[GGA-PBEsol] Li2BaMgP2O8 (P-3m1): electron effective mass m* = 0.54 m0
[GGA-PBE] AgHTa2O6 (R3): electron effective mass m* = 1.32 m0